Calculated properties

Q: What does PBEsol give for V_{Rh}[0] in CaMg2Rh (Cmcm, #63) (32-atom cell, from the pure elements)?
A: The defect formation energy is 1.25 eV.

Task: estimate the MACE-MPA-0 (machine-learned potential) result for V_{O}[0] in BaIn2O4 (Fd-3m, #227) (28-atom cell, from the pure elements).
Answer: defect formation energy 3.90 eV

Task: estimate the PBEsol result for a neutral Cd vacancy (site 4 of 4) in Cd6Se5Te (Pmm2) (24-atom cell, from the pure elements).
Answer: defect formation energy 3.24 eV

Task: estimate the r2SCAN result for V_{Mg}[0] in MgCd2HgS4 (Pm, #6) (32-atom cell, from the pure elements).
Answer: defect formation energy 6.24 eV

Q: What does GAM give for V_{Ir}[0] (site 1 of 2) in Ir (C2/m, #12) (27-atom cell, from the pure elements) (remark: doubtful: it includes the strain energy of another functional's geometry)?
A: The defect formation energy is 2.53 eV.

Q: What does WC give for a neutral In-on-Al antisite (next to 1 As and 3 P) in InAlPAs (Cm) (36-atom cell, from the pure elements) (remark: doubtful: it includes the strain energy of another functional's geometry)?
A: The defect formation energy is 0.60 eV.

Q: What does PBEsol give for Ga_{As}[0] (site 4 of 6) in In6GaPAs6 (Imm2, #44) (28-atom cell, from the pure elements)?
A: The defect formation energy is 1.72 eV.

Task: estimate the r2SCAN+D3(BJ) result for a neutral Te vacancy (site 2 of 2) in Mo4SSe5Te2 (P3m1) (36-atom cell, from the pure elements).
Answer: defect formation energy 2.22 eV